Calculated properties

Calculations on a shorted MFM stack of RuAl(110)/o-Hf₀.₅Zr₀.₅O₂(001) (Pca21)/RuAl(110) (8 cation planes thick, ordered alloy, CsCl-type RuAl strained to fit the film, abrupt single-domain model, polarization counted from cubic fluorite, at the interface that the polarization points away from) with r2SCAN+rVV10 (remark: not checked against measurements) yield an areal density of contacts from the film's Zr to the electrode's Al of 2.5 per nm², a shortest length of contacts from the film's Zr to the electrode's Al of 2.96 Å, a mean length of contacts from the film's Zr to the electrode's Al of 2.98 Å, an areal density of contacts from the film's Hf to the electrode's Al of 5.0 per nm², a shortest length of contacts from the film's Hf to the electrode's Al of 3.08 Å and a mean length of contacts from the film's Hf to the electrode's Al of 3.23 Å.
With PBE0-D3(BJ)//ωB97X-D3(BJ), we obtain for the gas-phase formation of Al(CH₃O)(CH₃)Cl and CH₄ from Al(CH₃)₂Cl and CH₃OH by protonolysis a reaction enthalpy at 298 K of -133.5 kJ/mol.